First-principles data

| compound | system | functional | remark | result |
|---|---|---|---|---|
| an isolated pair of neutral Al and Xe atoms | lowest electronic state found, relative to the separate atoms | scalar-relativistic Hartree-Fock | not checked against measurements | two-body interaction energy at 0.6 Å separation 798.6 eV; two-body interaction energy at 0.7 Å separation 493.6 eV; two-body interaction energy at 0.8 Å separation 308.8 eV; two-body interaction energy at 0.9 Å separation 200.7 eV; two-body interaction energy at 1 Å separation 136.7 eV; two-body interaction energy at 1.1 Å separation 96.82 eV |
| pair of neutral S and W atoms in vacuum | zero of energy at infinitely separated atoms, lowest electronic state obtained | scalar-relativistic MP2 | not checked against measurements; lacks spin-orbit coupling, which matters here; less sure, as one determinant describes the pair poorly | two-body interaction energy at 1.8 Å separation -3.208 eV; two-body interaction energy at 2 Å separation -4.443 eV |
| pair of neutral Be and Rh atoms in vacuum | zero of energy at infinitely separated atoms, lowest electronic state obtained | scalar-relativistic Hartree-Fock | not checked against measurements | two-body interaction energy at 1.5 Å separation 2.212 eV; two-body interaction energy at 1.6 Å separation 1.117 eV |
| pair of neutral H and Pb atoms in vacuum | zero of energy at infinitely separated atoms, lowest electronic state obtained | scalar-relativistic Hartree-Fock | not checked against measurements; lacks spin-orbit coupling, which matters here | two-body interaction energy at 0.45 Å separation 200.1 eV; two-body interaction energy at 0.5 Å separation 147.6 eV; two-body interaction energy at 0.6 Å separation 84.23 eV; two-body interaction energy at 0.7 Å separation 50.59 eV; two-body interaction energy at 0.8 Å separation 31.42 eV; two-body interaction energy at 0.9 Å separation 19.80 eV |